With r2SCAN+rVV10, we obtain for Sn5Sb2Te8 (P-3m1) a volume of 32.3 Å³/atom.